At the DFT (r2SCAN) level, a Ga atom (with a share of the trapped electrons; neighbours O at 1.83, 1.89 and 1.95 Å; nearest metal Ga at 2.52 Å; 1.42 Å from the defect) at an O vacancy (charge 0; the missing O was bonded to 3 Ga; nearest metals Ga at 1.4 Å, Ga at 1.8 Å, Ga at 2.2 Å, Ga at 2.8 Å and Ga at 3.0 Å) in a-Ga2O3 (remark: not checked against measurements; a learned potential made the glass; with the core hole its sign may differ) shows an initial-state ΔBE(Ga 1s) vs. the Ga mean in the defect-free film of 0.24 eV and an initial-state chemical shift of the Ga 1s XPS binding energy from the same atom's defect-free value of 0.04 eV. According to DFT (r2SCAN), a Ga atom (bonded to 4 O; 3.54 Å from the defect) at an O vacancy holding one H (charge +1; as H on metal; the missing O was bonded to 2 Ga and 1 Zn; nearest metals Ga at 1.7 Å, Ga at 2.2 Å, Zn at 2.7 Å, Ga at 2.9 Å and Ga at 3.5 Å) in amorphous In-Ga-Zn oxide (In:Ga:Zn = 1:4:1) (remark: not checked against measurements; a learned potential made the glass; without the cell's charged background, about 0.2 eV higher per unit of positive charge; with the core hole its sign may differ) has an initial-state ΔBE(Ga 1s) vs. the Ga mean in the defect-free film of 0.01 eV and an initial-state chemical shift of the Ga 1s XPS binding energy from the same atom's defect-free value of -0.04 eV. According to DFT (r2SCAN), a Ga atom (bonded to 4 O; 1.61 Å from the defect) at an O vacancy (charge 0; the missing O was bonded to 3 Ga; nearest metals Ga at 1.6 Å, Ga at 2.5 Å, Zn at 2.6 Å, Ga at 2.6 Å and Ga at 3.3 Å) in amorphous In-Ga-Zn oxide (In:Ga:Zn = 1:3:2) (remark: not checked against measurements; a learned potential made the glass; with the core hole its sign may differ) has an initial-state ΔBE(Ga 1s) vs. the Ga mean in the defect-free film of 0.45 eV and an initial-state chemical shift of the Ga 1s XPS binding energy from the same atom's defect-free value of 0.48 eV. At the DFT (r2SCAN) level, a Ga atom (neighbours O at 1.89, 1.89, 1.90 and 2.16 Å; H at 1.69 Å; nearest metal Ga at 3.09 Å; 1.69 Å from the defect) at interstitial H (charge -1; as H on metal; nearest metals Ga at 1.7 Å, In at 2.2 Å, In at 2.8 Å, Ga at 2.9 Å and Ga at 3.1 Å) in amorphous indium gallium oxide with an atomic In:Ga ratio of 2:1 (remark: not checked against measurements; a learned potential made the glass; the structure isn't a minimum in HSE06; usually not the lowest form at this charge; without the cell's charged background, about 0.2 eV higher per unit of positive charge; with the core hole its sign may differ) shows an initial-state ΔBE(Ga 1s) vs. the Ga mean in the defect-free film of -0.17 eV and an initial-state chemical shift of the Ga 1s XPS binding energy from the same atom's defect-free value of -0.23 eV. According to DFT (r2SCAN), a Ga atom (bonded to 4 O; to 5 O without the defect; 2.13 Å from the defect) at an O vacancy with one H 2.4 Å away (charge -1; as H on metal; the missing O was bonded to 2 Ga and 1 Zn; the metals nearest to the vacant site are Ga at 1.5 Å, Zn at 1.7 Å, Ga at 2.1 Å, Ga at 2.6 Å and Ga at 2.9 Å) in amorphous gallium zinc oxide with an atomic Ga:Zn ratio of 5:1 (remark: not checked against measurements; a learned potential made the glass; metals trap two of the electrons; without the cell's charged background, about 0.2 eV higher per unit of positive charge; with the core hole its sign may differ) has an initial-state ΔBE(Ga 1s) vs. the Ga mean in the defect-free film of 0.44 eV and an initial-state chemical shift of the Ga 1s XPS binding energy from the same atom's defect-free value of 0.45 eV. According to DFT (r2SCAN), a Ga atom (bonded to 4 O; 3.69 Å from the defect) at an O vacancy (charge 0; the missing O was bonded to 1 In and 2 Zn; nearest metals Zn at 1.6 Å, Zn at 1.7 Å, In at 1.8 Å, Zn at 2.8 Å and In at 3.0 Å) in amorphous In-Ga-Zn-O (In:Ga:Zn = 1:1:4) (remark: not checked against measurements; a learned potential made the glass; with the core hole its sign may differ) has an initial-state ΔBE(Ga 1s) vs. the Ga mean in the defect-free film of -0.22 eV and an initial-state chemical shift of the Ga 1s XPS binding energy from the same atom's defect-free value of -0.26 eV. According to DFT (r2SCAN), a Ga atom (bonded to 5 O; 3.33 Å from the defect) (the higher in shift of 2 such) at interstitial H (charge +1; as a hydroxyl; nearest metals Ga at 2.3 Å, Ga at 2.5 Å, Ga at 2.6 Å, In at 2.8 Å and In at 2.9 Å) in amorphous In-Ga oxide (In:Ga = 1:2) (remark: not checked against measurements; a learned potential made the glass; without the cell's charged background, about 0.2 eV higher per unit of positive charge; with the core hole its sign may differ) has an initial-state ΔBE(Ga 1s) vs. the Ga mean in the defect-free film of 0.27 eV and an initial-state chemical shift of the Ga 1s XPS binding energy from the same atom's defect-free value of 0.05 eV. According to DFT (r2SCAN), a Ga atom (bonded to 4 O; to 5 O without the defect; 3.54 Å from the defect) at interstitial H (charge -1; as H on metal; nearest metals Ga at 1.5 Å, Ga at 2.4 Å, Ga at 2.8 Å, Ga at 3.1 Å and Ga at 3.3 Å) in amorphous In-Ga-Zn-O (In:Ga:Zn = 2:3:1) (remark: not checked against measurements; a learned potential made the glass; usually not the lowest form at this charge; includes a lasting rearrangement of the glass; without the cell's charged background, about 0.2 eV higher per unit of positive charge; with the core hole its sign may differ) has an initial-state ΔBE(Ga 1s) vs. the Ga mean in the defect-free film of -0.06 eV and an initial-state chemical shift of the Ga 1s XPS binding energy from the same atom's defect-free value of -0.16 eV.